Simulation summary

With MS2, we obtain for Cd1 Pb1 Se2 [Cm] (remark: doubtful: it includes the strain energy of another functional's geometry) a ΔHf of -0.5 eV per atom.
With PBE, we obtain for HfZrW2Cr2 [Imm2] a calculated electronic band gap of 0.0 eV.
Calculations on Mn1 S1 [P4/nmm] (under an applied pressure of 2 GPa) with AM05 yield a net magnetization of 0.6 μ_B/atom.
Calculations on Cd2Ge2P3Cl3 [C2/m] with PBE+D3(BJ) yield a volume per atom of 21 Å^3/atom.
Calculations on Ca2TiSnO6 [P4/mmm] (at 9 GPa) with PET-OMat-S (machine-learned potential) yield a volume per atom of 12 Å^3/atom.
With LAK, we obtain for AlIn2N3 [P-3m1] (remark: without LO-TO splitting) a highest Γ-point phonon frequency of 632 1/cm.
Calculations on Co2 Fe1 Mn1 [C2/m] with PET-OMat-S (machine-learned potential) yield a bulk modulus K of 151 GPa.
With PBEsol, we obtain for Nb1 O6 Sr2 Ti1 [P4/mmm] (under an applied pressure of 3 GPa) a unit-cell parameter a of 5.565 Å, a length of lattice vector c of 3.948 Å, a density ρ of 5.596 g/cm3, an average distance from each atom to its closest neighbor of 2.127 Å and an average distance from the Nb site to its 6 nearest neighbors of 1.977 Å.
With PBEsol+D3(BJ), we obtain for zinc-blende AlP [F-43m] (biaxially strained by +0.8% in the (001) plane) a volume per atom of 20 Å^3/atom.
Calculations on Ir1 Mn1 [P4/mmm] (+1.5% uniaxial strain parallel to [110]) with PBE yield a near-Fermi-level density of states (DOS, window half-width ≈ 0.2 eV) of 0.917 states/eV per atom, an average electron speed at the Fermi level of 5.126 10⁵ m/s and a spin polarization near EF of 17.49 %.
With MACE-MPA-0 (machine-learned potential), we obtain for Ag1 Co1 Cu1 Nb1 [Pmmm] a bulk modulus K of 149 GPa.
Calculations on Ag1 B2 C2 Li1 [P-3m1] with PBE+D3 yield a near-Fermi-level density of states (DOS, window half-width ≈ 0.2 eV) of 0.085 states/eV per atom.
Calculations on B1 Fe2 Sb1 [P2_1] with r2SCAN yield a near-Fermi-level density of states (DOS, window half-width ≈ 0.2 eV) of 0.434 states/eV per atom, a spin polarization near EF of -43.47 % and a maximum atom-resolved spin moment of 2.636 μB.
Calculations on Mn1 O4 W1 [Cmmm] (AFM stacking of FM (001) layers) with PBEsol yield a density ρ of 7.867 g/cm3 and an average distance from each atom to its closest neighbor of 1.947 Å. Measurements on Mn1 O4 W1 (huebnerite, P2/c) find a density of 7.12 g/cm³ (natural mineral).
With PBE, we obtain for Co4 Fe2 Ge1 In1 [P4/nmm] a density ρ of 8.817 g/cm3, an average distance from each atom to its closest neighbor of 2.505 Å, a unit-cell parameter a of 4.119 Å, a length of lattice vector c of 11.87 Å and an average distance from the In site to its 8 nearest neighbors of 2.601 Å.
Calculations on Mo1 S3 Se1 W1 [P3m1] with LDA yield a ΔHf of -0.9 eV per atom.